Ta(CH₃)₂Cl(a) → Ta(CH₃)Cl(a) + CH₃(a) at the Si-terminated TaSi₂(101̄2) surface / r2SCAN+rVV10//rev-vdW-DF2 (remark: the same calculation in rev-vdW-DF2 missed its lab check; the surface itself rearranges) / activation barrier from the adsorbed reactant 0.79 eV
methylated a-SiO₂ slab modeling SiOCH, bearing 2.8 Si-CH₃ groups and 1.4 OH groups per nm², AlCl3 adsorbed on a full inhibitor layer of (dimethylamino)trimethylsilane (bound by SiMe3(NMe2) + H* → SiC3H9* + C2H7N; 0.7 per nm²), 1.45 nm² supercell / transition-state theory on r2SCAN+rVV10 (remark: not checked against measurements; one patch of a glass that a learned potential made; the slab may have a lower form; with estimated vibrations) / Arrhenius activation energy of molecular desorption (250 °C) 1.15 eV / log10 of the prefactor of molecular desorption in s⁻¹ (250 °C) 18.0 / log10 of the rate constant of molecular desorption in s⁻¹ (150 °C) 4.3 / log10 of the rate constant of molecular desorption in s⁻¹ (250 °C) 7.0 / log10 of the rate constant of molecular desorption in s⁻¹ (350 °C) 8.7
non-crystalline Ga₂O₃, O atom (bonded to 3 Ga at 1.83 to 1.91 Å), melt-quench model no. 1, without defects / r2SCAN meta-GGA (remark: such values missed their lab check; a learned potential made the glass) / quadrupole coupling C_Q of ¹⁷O 6.04 MHz / field-gradient asymmetry η 0.21
Cl on N's site in a stack of amorphous HfO2 between TiN(001) electrodes with 5.2 more O per nm², in the electrode's outer plane at interface 1, at a site bonded to 1 Hf + 5 Ti, 8.6×10¹³ per cm² / LAK (remark: one site in one model; includes another atom's leaving its site; another form of the defect shifts it differently; only its sign was checked against measurements) / shift of the electron barrier (positive if the effective work function rises) -0.32 eV
the reaction CH3C(CH3)C(CH3)CH3* → CH3C(CH2)C(CH3)CH3* + H* on Ru(10-11) / harmonic transition-state theory on RPBE//rev-vdW-DF2 (remark: the reactant is unbound in this method, so this means little) / log10 of the forward rate constant in s⁻¹ (200 °C) 8.2 / log10 of the forward rate constant in s⁻¹ (300 °C) 8.9 / log10 of the forward rate constant in s⁻¹ (400 °C) 9.4
low-density a-InGaZnO₄ (ρ = 5.53 g/cm³), In atom (neighbours O at 2.05, 2.09, 2.10, 2.20 and 2.23 Å; nearest metal Ga at 3.07 Å; 3.52 Å from the defect) at interstitial H (charge 0; as H on metal; nearest metals Zn at 1.7 Å, Zn at 1.7 Å, Ga at 3.0 Å, Zn at 3.3 Å and In at 3.4 Å) / LAK on r2SCAN geometries (remark: a learned potential made the glass; the structure isn't a minimum in HSE06; this form is never the stable one in HSE06) / net s spin on the atom (in its PAW sphere) -0.001 electrons / net p spin on the atom (in its PAW sphere) -0.001 electrons / net d spin on the atom (in its PAW sphere) 0.000 electrons
bare Mo(110), reaction butanal → C4H7O* + H* (by C-H scission), 1.12 nm² cell / r2SCAN+rVV10 (remark: this method missed its lab check on barriers) / activation barrier (from the adsorbed state) 0.28 eV / transition-state energy (relative to the separated reactants) -2.32 eV
amorphous oxide with a metal composition of In:Ga:Zn = 2:1:1, Zn atom (bonded to 5 O; 2.62 Å from the defect) at an O vacancy holding one H (charge +1; as H on metal; the missing O was bonded to 2 In and 1 Ga; nearest metals In at 2.1 Å, In at 2.4 Å, Zn at 2.6 Å, Ga at 2.7 Å and Zn at 3.1 Å) / LAK on r2SCAN geometries (remark: such values missed their lab check; a learned potential made the glass) / quadrupole coupling C_Q of ⁶⁷Zn 2.1 MHz